Simulation summary

- Ta3WMo2 (P4/mmm, #123): DFT-r2SCAN density of states within about 0.2 eV of the Fermi energy 0.716 states/eV per atom, Drude ħω_p (rms average over x, y and z) 7.683 eV, free-carrier plasma energy in the ab plane 7.933 eV, c-axis Drude plasma frequency 7.156 eV, mean ρ0 × λ over crystal directions 7.093 10⁻¹⁶ Ω m², ρλ perpendicular to the c-axis 6.686 10⁻¹⁶ Ω m²
- PdCu4Bi (F-43m), on the lattice of PdCu4Sb: DFT-HSE06 calculated bandgap 0.0 eV
- CsLi2TeI (I4mm): r2SCAN-L electron effective mass m* 0.46 mₑ
- VNb2 (I4/mmm): DFT-PBEsol density of states within about 0.2 eV of the Fermi energy 1.533 states/eV per atom, ⟨vF⟩ 3.997 10⁵ m/s
- Rb2In2As2O (C2/m, #12): DFT-r2SCAN calculated bandgap 1.3 eV
- VMoNbS6 (Cm), +2% biaxial strain in the (001) plane, other dimensions held: rVV10 (remark: without LO-TO splitting) highest-frequency Γ mode without LO–TO splitting 381 cm⁻¹
- 3C-silicon carbide: DFT (LDA) relative total energy (P63mc phase taken as zero) 1.27 meV per atom
- Ti3InSi2 (P4/mmm, #123): DFT-PBEsol Drude ħω_p (rms average over x, y and z) 3.962 eV, free-carrier plasma energy in the ab plane 4.465 eV, c-axis Drude plasma frequency 2.688 eV, mean ρ0 × λ over crystal directions 12.99 10⁻¹⁶ Ω m², ρλ perpendicular to the c-axis 10.09 10⁻¹⁶ Ω m², product of resistivity and electron mean free path along the c direction 30.59 10⁻¹⁶ Ω m²
- Y3Te2Se (P-3m1, #164): DFT (LDA) formation energy -1.6 eV per atom
- CaInCrF6 (P312, #149), at the lattice parameters of CaInVF6: DFT-HSE06 maximum spin magnetic moment on a single atom 2.592 μB
- TaSi3C4 (P3m1): MACE-MPA-0 (machine-learned potential) Voigt–Reuss–Hill shear modulus 105.0 GPa, E_VRH 267.9 GPa, elastic stiffness constant C11 359.2 GPa, elastic stiffness constant C12 121.1 GPa, elastic stiffness constant C13 103.8 GPa, elastic stiffness constant C33 417.9 GPa
- TiAuIn2 (P4/mmm, #123): SevenNet-0 (machine-learned potential) formation energy -0.2 eV per atom